Computed values

With PBEsol, we obtain for a Bi substitutional on Ba (Bi(Ba)) (site 3 of 3) in γ-Ba4Ta2O9 [P63/m, hexagonal] (1-in-8 replacement) a substitution energy E_sub of 5.35 eV. With HSE06, we obtain for Al substituting for In in Cu2InGaTe4 [I-42m] (1 in 4) (remark: doubtful: it includes the strain energy of another functional's geometry) a substitution energy E_sub of -0.22 eV. With r2SCAN, we obtain for a Be substitutional on Mg (Be(Mg)) in ordered LiMg0.5Cd0.5Bi [P-4m2, tetragonal] (1-in-4 replacement) a substitution energy E_sub of 1.72 eV. With rVV10, we obtain for a Mg substitutional on Al (Mg(Al)) (site 9 of 9) in ordered In0.1Al0.9Sb [P1, triclinic] (1-in-18 replacement) (remark: doubtful: it includes the strain energy of another functional's geometry) a substitution energy E_sub of 0.24 eV. Calculations on a Cd substitutional on Sn (Cd(Sn)) in CrRu2Sn [R-3m, rhombohedral] (1-in-8 replacement) with PBEsol yield a substitution energy E_sub of 1.91 eV. With HSE06+D3(BJ), we obtain for Hf substituting for Zr in 1T-ZrTe2 [P-3m1] (1 in 9) (remark: doubtful: it includes the strain energy of another functional's geometry) a substitution energy E_sub of 0.21 eV. With PBEsol, we obtain for an Al substitutional on Hg (Al(Hg)) (site 1 of 2) in MgCd3Hg2S6 [Cm, monoclinic] (1-in-6 replacement) a substitution energy E_sub of -1.36 eV. Calculations on a Fe substitutional on Cu (Fe(Cu)) in GdAuCu4 [F-43m, cubic] (1-in-16 replacement) with PBEsol yield a substitution energy E_sub of 0.89 eV. Calculations on a Ta substitutional on Zr (Ta(Zr)) in ZrSnSe4 [Pmn21, orthorhombic] (1-in-4 replacement) with SG4 (remark: doubtful: it includes the strain energy of another functional's geometry) yield a substitution energy E_sub of 1.28 eV. Calculations on P substituting for B in Rh6BSn4 [P63/mmc] (1 in 4) with PBEsol yield a substitution energy E_sub of 0.34 eV. With r2SCAN+rVV10, we obtain for Te substituting for Ga in zinc-blende GaSb [F-43m] (1 in 16) (remark: doubtful) a substitution energy E_sub of 2.62 eV. Calculations on a W substitutional on Cr (W(Cr)) in MoCr4Pt [F-43m, cubic] (1-in-16 replacement) with BEEF-vdW yield a substitution energy E_sub of 0.60 eV.